Calculated properties

formula & symmetry & theory & remark & ΔH$_{mix}$ relative to VIr$_3$ (Pm$\bar{3}$m) and VRh$_3$ (Pm$\bar{3}$m) [meV per atom] \\
\hline
V2IrRh5 & I4/mmm & DFT (LDA) & doubtful: it includes the strain energy of another functional's geometry & -4.819 \\
VIr2Rh & P4/mmm & DFT (LDA) & doubtful: it includes the strain energy of another functional's geometry & -7.111 \\